Computed values

- ordered Sn0.75Ge0.25Se in Pm, -1% biaxial strain in the (001) plane: rev-vdW-DF2 (remark: doubtful) mean electron mass 0.20 m_e
- K2CuBiBr6 in Fm-3m: GLLB-SC mean electron mass 0.28 m_e
- ordered SrHf0.5Zr0.5O3 in Fm-3m: PBEsol mean electron mass 0.48 m_e
- ordered Ba0.5Sr0.5TiO3 in Pmm2, +2.4% uniaxial strain along [001], other dimensions held: PBEsol mean electron mass 0.70 m_e
- wurtzite magnesium telluride in P6_3mc, +3% uniaxial strain along [1-100], other dimensions held: LDA mean electron mass 0.16 m_e
- ordered CsCaCl2.5Br0.5 in Cmmm: AM05 mean electron mass 0.59 m_e
- β-TaNO, -3.6% uniaxial strain along [001]: GLLB-SC mean electron mass 1.03 m_e
- ordered Ba0.5Sr0.5ZrO3 in Imm2: r2SCAN mean electron mass 0.67 m_e
- ordered CuGa0.5Al0.5O2 in P-3m1: PBEsol mean electron mass 0.53 m_e
- Li3AlH6 in R-3, +1% uniaxial strain along [0001]: PBE+D3(BJ) mean electron mass 0.65 m_e
- Zn4InGaO7 in P63/mmc, +2.4% biaxial strain in the (0001) plane: PBE mean electron mass 0.16 m_e
- Al6PAs5 in P3m1: PBEsol mean electron mass 0.32 m_e
- ordered KCl0.75Br0.25 in R-3m, +1% biaxial strain in the (0001) plane: r2SCAN mean electron mass 0.43 m_e
- KLaZr2O6 (potassium lanthanum zirconium oxide) in P4/mmm, at 2.5 GPa: PBEsol mean electron mass 0.55 m_e
- Sr2HfSnO6 (strontium hafnium tin oxide) in Fm-3m, at 2 GPa: PBE mean electron mass 0.34 m_e
- CsPbBrCl2 in P4/mmm, -3% biaxial strain in the (100) plane, other dimensions held: LDA mean electron mass 0.14 m_e
- ordered CdTe0.25S0.75 in P-43m, +1.6% uniaxial strain along [111]: PBE mean electron mass 0.10 m_e
- Sn2SbTaO6 in I4/m: r2SCAN mean electron mass 0.39 m_e
- Al3In2NAs4 in Cm: r2SCAN (remark: doubtful: the gap is so narrow that the bands may be inverted) mean electron mass 0.08 m_e
- ScZnAlO4 (scandium zinc aluminum oxide) in R3m: PW91 mean electron mass 0.40 m_e
- BaMg2P2 (barium magnesium phosphide) in P-3m1, +2.25% biaxial strain in the (0001) plane, other dimensions held: LDA mean electron mass 0.38 m_e
- KLi2F3 (potassium lithium fluoride) in Immm, at 4.5 GPa: PBEsol mean electron mass 0.66 m_e
- BAl3As4 in Amm2: PBEsol mean electron mass 0.13 m_e
- Bi2IBr in Cm: PBE+D3 mean electron mass 0.28 m_e
- calcium hafnium oxide in Pm-3m, on the lattice of CaTiO3: r2SCAN mean electron mass 0.45 m_e
- tellurium(II) iodide in P4_2/mnm: TASK mean electron mass 1.01 m_e
- Al2MgSiO6 in P-3m1: PBE+D3(BJ) mean electron mass 0.47 m_e
- CdSn2O3 (cadmium tin oxide) in C2/m, +2.4% uniaxial strain along [010], other dimensions held: PBE mean electron mass 0.44 m_e
- KYTi2O6 (potassium yttrium titanium oxide) in P4/mmm: PBE (remark: doubtful) mean electron mass 0.59 m_e
- lanthanum yttriate in P3m1, -1.2% biaxial strain in the (0001) plane: PW91 mean electron mass 1.10 m_e
- YSc2GaN4 (yttrium scandium gallium nitride) in P4/mmm: PBE mean electron mass 0.22 m_e
- tritin tetranitride in P31c: r2SCAN mean electron mass 0.12 m_e